DFT results

According to HSE06@PBE, a (100)-cut slab of silica (about 13 Å thick) has an electron affinity of 3.41 eV.